| Formula | Space group | Case | Theory | Remark | Result |
|---|---|---|---|---|---|
| Ge2HfTiO6 | Fm-3m, No. 225 | - | DFT-PBE | - | calculated E_gap 1.74 eV |
| NiAl4 | C2/m, No. 12 | - | DFT-PBE | - | cell volume per atom 14.6 Å3/atom |
| Ba2Mn3As2O2 | I-4m2 | -3% uniaxial strain along [110] | DFT-PBE | - | total magnetic moment per atom 0.40 μB/atom |
| Sn2Ge3Si7 | Cm, No. 8 | +3% uniaxial strain parallel to [001] | GFN1-xTB (tight binding) | - | cell volume per atom 24.3 Å3/atom |
| monoclinic LiYO2 | - | - | HSE06@PBE | - | calculated E_gap 5.73 eV |
| Ga2SeS | P-6m2 | -1.6% uniaxial strain along [11-20] | PBE+D3(BJ) | - | cell volume per atom 22.9 Å3/atom |
| MgSn5O6 | P4mm, No. 99 | (001)-plane biaxial strain: +1.5% | CHGNet 0.3.0+D3(BJ) (machine-learned potential) | - | cell volume per atom 16.8 Å3/atom |
| Tl2Zn3N2Te | P6/mmm, No. 191 | at the lattice parameters of Cs2Zn3N2Te | DFT (LDA) | - | calculated E_gap 0.00 eV |
| BaCaHf2O6 | Pmm2 | on the lattice of BaCaTi2O6 | DFT-PBE | without LO-TO splitting | highest optical phonon frequency at Γ 923 cm^-1 |
| WMoSe4 | P-6m2 | +3.6% biaxial strain in the (0001) plane | GFN1-xTB (tight binding) | - | E(ε) − E(0) 26.05 meV/atom; mean in-plane stress (negative in compression) 5.660 GPa |
| Fe2Pt3Ni | P2/m, No. 10 | - | revTPSS | - | density of states N(E) averaged over approximately EF ± 0.2 eV 0.889 states/eV per atom; spin polarization around the Fermi energy -56.04 %; maximum site-projected spin moment 3.072 Bohr magnetons |
| CSi3 | P3m1, No. 156 | - | LAK | - | density of states N(E) averaged over approximately EF ± 0.2 eV 0.149 states/eV per atom |